Computed values

Crystal & Symmetry & Functional & Remark & Result \\
\hline
LiMoAsO6 & R3, rhombohedral & r2SCAN with independent particles and HSE06's gap, where absorption reaches 1 per μm & by direct transitions alone, 0.53 eV above the indirect gap & absorption onset (α = 1 μm⁻¹) 3.73 eV \\
MgGa2Te2Se2 & P1, triclinic & hybrid DFT (HSE06) & - & calculated min. direct gap 2.49 eV \\
Ca2InTe2I3 & P3m1, trigonal & r2SCAN+rVV10 & - & electron density-of-states effective mass 0.37 m_e; effective electron mass m_n* in the direction of lowest mass 0.18 m_e; m*_e along the heaviest axis 4.24 m_e; energy separation to the next conduction band at the CBM 2.46 eV; hole density-of-states effective mass 2.84 m_e; hole effective mass in the lightest direction 1.02 m_e \\
NaAlF4 (sodium aluminum fluoride) & Cmcm, orthorhombic & DFT (r2SCAN) & - & electronic contribution to the dielectric constant 1.83; minimum optical vibrational frequency 21 cm⁻¹; highest phonon frequency at Γ with the non-analytical term correction 752 cm⁻¹; ν(Na) for oscillation in unison with its own images 199 cm⁻¹ \\
Ba2Si2HF & Amm2, orthorhombic & DFT (r2SCAN) & - & theoretical density 4.05 g/cm3; energy relative to competing phases 101 meV/atom; atomization energy per atom 4.10 eV atom⁻¹; DOS at the Fermi level 0.30 per eV per atom \\
LiGa2Al2 intermetallic & I4/mmm, tetragonal & DFT (r2SCAN) & - & solar absorptance of a flat surface 20 %; −ε′/ε″ (250 nm) 4.55; reflectance (250 nm) 88 %; visible light transmittance of a film 10 nm thick 10 %; variation of reflectance R with polarisation at 250 nm 3 points \\
FeZn2H6 (iron zinc hydride) & Fm-3m, cubic & DFT (r2SCAN) & - & magnetization M 0.0 μ_B/atom \\
D022 TaPd3 & - & r2SCAN, for the best-conducting or the mean polarisation & above a zero of ε1 at 0.79 eV that is too damped to count & lowest plasmon excitation energy (polarization-averaged or polarized along the best-conducting direction) 9.96 eV \\
Pa2O2N & P-3m1, trigonal & PBEsol with the coupling to phonons & - & linear specific heat coefficient 12.71 mJ/(mol K²) \\
PbCO3 & R3m, rhombohedral & a fit to the RPA's screening (on r2SCAN's bands) & - & inverse screening length 1.35 Å⁻¹ \\
TlBiTe2 (thallium bismuth telluride) & R-3m, rhombohedral & hybrid DFT (HSE06) & - & calculated VBM–CBM gap 0.7 eV \\
ScTaS4 (scandium tantalum sulfide) & P2/m, monoclinic & DFT (r2SCAN) & without LO-TO splitting & ω_max(Γ) 363 cm⁻¹ \\